DFT results

Compound; Space group; System; Functional; Remark; Result; experiment
PbSb2Te4; No. 166; sheet, 2 monolayers; HSE06 hybrid DFT; -; computed band-gap energy 0.6 eV; -
Si2CGe; P3m1; -; DFT (PBEsol); -; density of electronic states g(E) within roughly 0.4 eV on either side of the Fermi level 0.220 states/eV per atom; -
FePTe3; -; neutral phosphorus on the tellurium site (P_Te) in a sheet, simulation box of 30 atoms; r2SCAN meta-GGA; -; work function φ 4.5 eV; -
Pb6S5Se (100); No. 12; t_film = 12.8 Å; r2SCAN meta-GGA; -; ionization potential (IP) 4.7 eV; -
YCuCoP2; I-4m2; -; MACE-MPA-0 (machine-learned potential); -; elastic constant C44 59.02 GPa; -
In2Al2As3Sb; No. 160; tin at the antimony position (Sn_Sb), 1-in-4 replacement; DFT (PBEsol); -; "lattice parameter a 4.205 angstrom; c-axis length 42.13 angstrom; doped-site bond distance d_avg, averaged over the 4 nearest neighbours 2.697 angstrom; relative variation of the volume per atom -0.353 %"; -
Ir4Cd (10-11); No. 166; t_film = 4.7 Å; r2SCAN meta-GGA; -; density of electronic states g(E) within roughly 0.2 eV on either side of the Fermi level 1.182 states/eV per atom; -
Ga6PAs3Sb2; No. 1; neutral gallium on the arsenic site (Ga_As) (site 3 of 3), supercell size: 24 atoms, reference: pure elements; PBEsol+D3(BJ); doubtful; formation energy 1.2 eV; -
K2NaCl3; No. 164; cadmium at the sodium position (Cd_Na), 1-in-4 replacement; DFT (PBE); -; substitutional energy 3.0 eV; -
PdPtTe2; P-3m1; neutral N interstitial, 36-atom cell, from the pure elements; PET-OMat-S (machine-learned potential); -; formation energy 2.7 eV; -
rock-salt BaSe; Fm-3m; -; DFT (PBEsol); -; computed band-gap energy 1.8 eV; band gap = 3.42 eV (NaCl type, single crystal, 2 K, indirect, X conduction band to Γ valence band)
HfTaTe4; No. 164; -; DFT (PBE); -; density of electronic states g(E) within roughly 0.4 eV on either side of the Fermi level 0.451 states/eV per atom; -
AlB2-type NbB2; P6/mmm; -; r2SCAN meta-GGA; -; "density of electronic states g(E) within roughly 0.2 eV on either side of the Fermi level 0.331 states/eV per atom; average Fermi velocity 8.520 10⁵ m/s"; -
beta-Si3N4; P63/m; neutral Si interstitial, 28-atom cell, Si-rich; r2SCAN+rVV10; doubtful: it includes the strain energy of another functional's geometry; formation energy 6.7 eV; -
NbMo (010); No. 65; t_film = 18.2 Å; DFT (PBE); doubtful: it includes the strain energy of another functional's geometry; specific surface energy 2.5 J/m^2; -
RuNiGe2; P21; (001) surface, 9.5 Å film; DFT (PBE); doubtful: it includes the strain energy of another functional's geometry; specific surface energy 1.8 J/m^2; -
Mg3Zn3S2Se3Te; Pm; -; r2SCAN meta-GGA; -; computed band-gap energy 1.7 eV; -
Ni20B6Sn3; No. 225; -; DFT (PBEsol); doubtful: the moment doesn't fit the electron count, so bands are partly filled on this k-mesh; highest spin moment of any atom 0.047 Bohr magnetons; -
orthorhombic tridymite (silicon(IV) oxide); No. 20; (110) surface, t_film = 4.4 Å; SCAN; doubtful: it includes the strain energy of another functional's geometry; specific surface energy 0.7 J/m^2; SiO2 (amorphous): mean surface energy = 0.26 J/m² (296 K, total surface energy, anhydrous, heat of solution)
ScGaN2; No. 123; -; DFT (PBEsol); -; "calculated density 5.684 g/cm³; nearest-neighbor distance averaged over all atoms 2.179 angstrom; average nearest-neighbor distance around Sc (CN = 6) 2.184 angstrom; average nearest-neighbor distance around Ga (CN = 6) 2.184 angstrom"; -
Ti2W3; C2/m; (100) surface, 6.4 Å film; DFT (PBEsol); -; "nearest-neighbor distance averaged over all atoms 2.585 angstrom; film thickness (nucleus to nucleus) 4.807 angstrom; shortest nearest-neighbor distance 2.518 angstrom"; -
GaAl3As4; No. 6; -; WC; doubtful: it includes the strain energy of another functional's geometry; enthalpy of formation -0.4 eV atom⁻¹; -
Sc2In (11-20); No. 194; t_film = 5.1 Å; DFT (PBE); -; computed band-gap energy 0.0 eV; -
WMoTeSSe2; Pm; -; PBE0; -; computed band-gap energy 1.9 eV; -